{"compound": "InGa3N2As2", "space_group": "R3m", "method": "DFT (r2SCAN)", "E_f [eV/atom]": -0.01}
{"compound": "tetragonal CuIrW2", "space_group": "I4/mmm, #139", "method": "hybrid DFT (HSE06)", "E_f [eV/atom]": 0.23}
{"compound": "Sc2NbB6", "space_group": "P6/mmm", "method": "hybrid DFT (HSE06)", "remark": "doubtful: it includes the strain energy of another functional's geometry", "E_f [eV/atom]": -0.98}
{"compound": "orthorhombic ordered Mg0.75Cd0.25O", "space_group": "Pmm2, #25", "method": "r2SCAN+D3(BJ)", "remark": "doubtful: it includes the strain energy of another functional's geometry", "E_f [eV/atom]": -2.49}
{"compound": "hexagonal BiTeF", "space_group": "P6_3mc, #186", "method": "DFT-PBEsol", "E_f [eV/atom]": -1.10}
{"compound": "trigonal ordered Zn0.5Hg0.5Se0.5Te0.5", "space_group": "P3m1, #156", "method": "DFT (r2SCAN)", "E_f [eV/atom]": -0.41}
{"compound": "rhombohedral AuK4RbAs2", "space_group": "R-3m, #166", "method": "r2SCAN+D3(BJ)", "remark": "doubtful: it includes the strain energy of another functional's geometry", "E_f [eV/atom]": -0.58}
{"compound": "trigonal ordered Mo0.5W0.5SiC2", "space_group": "P3m1, #156", "method": "DFT-PBEsol", "E_f [eV/atom]": 0.19}
{"compound": "NbWSi", "space_group": "Fmmm", "method": "DFT-PBEsol", "E_f [eV/atom]": -0.41}
{"compound": "orthorhombic ZnNiLa2", "space_group": "Amm2, #38", "method": "hybrid DFT (HSE06)", "E_f [eV/atom]": -0.27}
{"compound": "hexagonal MoB4", "space_group": "P6_3/mmc, #194", "method": "DFT (r2SCAN)", "E_f [eV/atom]": -0.26}
{"compound": "rhombohedral InHfS2", "space_group": "R-3m, #166", "method": "r2SCAN+SOC", "remark": "doubtful: it includes the strain energy of another functional's geometry", "E_f [eV/atom]": -1.32}
{"compound": "orthorhombic Al2CaTe4", "space_group": "Cccm, #66", "method": "PET-OMAD-S (machine-learned potential)", "E_f [eV/atom]": -0.76}
{"compound": "rhombohedral NbYP2", "space_group": "R-3m, #166", "method": "hybrid DFT (HSE06)", "E_f [eV/atom]": -1.28}
{"compound": "orthorhombic Pt5Fe", "space_group": "Cmmm, #65", "method": "PET-OMat-S (machine-learned potential)", "E_f [eV/atom]": -0.16}
{"compound": "trigonal Cs2TeO3", "space_group": "P321, #150", "method": "DFT-PBEsol", "E_f [eV/atom]": -1.52}
{"compound": "In2SnTe", "space_group": "I-42d", "method": "r2SCAN+D3(BJ)", "E_f [eV/atom]": -0.21}
{"compound": "rhombohedral YRbSe2", "space_group": "R3m, #160", "method": "RPA@r2SCAN", "E_f [eV/atom]": -2.02}
{"compound": "tetragonal ordered Hf0.5Zr1.5Pt", "space_group": "P4mm, #99", "method": "AM05", "E_f [eV/atom]": -0.73}
{"compound": "orthorhombic MoIrRuNb", "space_group": "Pmmm, #47", "method": "mBEEF", "E_f [eV/atom]": -0.26}
{"compound": "rhombohedral ordered InP0.5Sb0.5", "space_group": "R3m, #160", "method": "PET-MAD-S 1.6 (machine-learned potential)", "E_f [eV/atom]": -0.25}
{"compound": "WNi3", "space_group": "I4/mmm", "method": "MACE-MPA-0 (machine-learned potential)", "E_f [eV/atom]": -0.08}
{"compound": "Al4Se3SCl4", "space_group": "P1", "method": "rMS-RPBEl", "remark": "doubtful: it includes the strain energy of another functional's geometry", "E_f [eV/atom]": -1.17}
{"compound": "trigonal ordered AlAs0.25Sb0.75", "space_group": "P3m1, #156", "method": "DFT (r2SCAN)", "E_f [eV/atom]": -0.32}